At the HSEsol level, Si_Al (site 1 of 2) in In4Al2P3As3 (space group P3m1) (substituted fraction x = 1/8) shows a computed gap between filled and empty levels of 0.000 eV.

At the r2SCAN level, V_Sb[0] (site 2 of 3) in Ga6PAs2Sb3 (space group Cm) (36-atom cell, chemical potentials of the pure elements) (remark: doubtful) shows a formation energy of 2.8 eV.